First-principles data

Task: estimate the SevenNet-0 (machine-learned potential) result for TiZrHf₂O₈ in Cm, no. 8.
Answer: cell volume per atom 13.8 Å³/atom

Task: estimate the LAK result for ordered In₀.₅Al₀.₅Sb in Pmn2₁, no. 31.
Answer: calculated bandgap 1.01 eV